{"compound": "c-BN", "system": "Ni_B defect, net spin 2 μB at charge +1 and 3 μB at charge 0", "method": "HISS", "remark": "such values missed their lab check", "FWHM at 0 K of the luminescence from electron capture by a centre of charge +1 [eV]": 0.52}